Crystal	Space group	Functional	Density of states within about 0.2 eV of the Fermi level [states/eV per atom]
titanium indium silicide Ti2InSi	P4/mmm, no. 123	MS1	0.463
MgAu3B	Amm2	TM	0.344